We ran WC on Ga$_{4}$Sb$_{3}$As in P-43m and found that its computed band gap is 0.00 eV. Experimentally, GaAs0.25Sb0.75 (alloy, F-43m) has a band gap of 0.68 eV (polycrystal, 300 K, optical).
When PbSnSSe in R3m is calculated with PET-OMat-S (machine-learned potential), the bulk modulus is 38 GPa.
We ran DFT (PBE) on a neutral zirconium-on-osmium antisite defect (Zr$_{Os}$) in CsCl-type OsZr (supercell of 32 atoms) and found that its density of states within about 0.4 eV of the Fermi level is 0.426 states/eV per atom.
We ran DFT-LDA on Nb$_{2}$AsP in Imm2 (remark: doubtful) and found that its density of states within about 0.2 eV of the Fermi level is 0.177 states/eV per atom and its mean Fermi velocity is 3.119 10⁵ m/s.
When the (11-20) surface of wurtzite CdSe in P63mc (4.3 Å film) is calculated with PBE0@PBE, the electron affinity is 3.17 eV. Experimentally, CdSe (wurtzite, P63mc) has an electron affinity of 4.95 eV (300 K).
We ran r2SCAN meta-GGA on a neutral hafnium-site vacancy (V$_{Hf}$) in HfTiCO in R3m (supercell of 28 atoms) and found that its density of states within about 0.4 eV of the Fermi level is 0.314 states/eV per atom.
When the (001) facet of ullmannite-type PdSbSe (thickness t = 9.5 Å) is calculated with DFT (PBE) (remark: doubtful: it includes the strain energy of another functional's geometry), the surface energy is 0.46 J/m².
We ran DFT (PBEsol) on SnGeSi$_{2}$O$_{8}$ in Immm and found that its computed widest gap near the Fermi level is 2.450 eV and its computed gap between filled and empty levels is 2.450 eV.
We ran DFT (PBEsol) on the (110) surface of FeAl in Pm-3m (4.0 Å film) and found that its mean distance to the nearest neighbour is 2.524 Å, its distance between the film's outermost nuclei is 2.776 Å and its shortest distance between two atoms is 2.500 Å.
When a neutral indium-site vacancy (V$_{In}$) in Zr$_{2}$InC MAX phase (32-atom supercell, referenced to the pure elements) is calculated with DFT (PBEsol), the formation energy is 2.75 eV.
We ran DFT (PBEsol) on a neutral scandium-site vacancy (V$_{Sc}$) in ScAlN$_{2}$ in P4/mmm (32-atom supercell, referenced to the pure elements) and found that its formation energy is 9.26 eV.
We ran DFT (PBE) on substitutional nickel on the rhodium site (Ni$_{Rh}$) in RhCoAl$_{2}$ in P4/mmm (substitution level 1/8) and found that its substitution energy is 0.94 eV.